First-principles data

- Ca₂BiVO₆ in Cmc2₁, element: O: r2SCAN binding energy of the most weakly bound O atom 4.32 eV, effective volume of the most weakly bound O atom -11.8 Å³, change in total magnetization of the cell upon extraction of one oxygen atom 0.00 Bohr magnetons